AgLaOTe [P3m1] | DFT (PBEsol) | average volume per atom 25.1 Å3/atom
PdPtCl8 [Imm2] | RPBE | calculated band gap 0.00 eV
BeLiAs [P4/nmm] | HSE06@PBE | calculated band gap 1.66 eV
Al3Pt2 [P-3m1] | MACE-MPA-0 (machine-learned potential) | average volume per atom 16.2 Å3/atom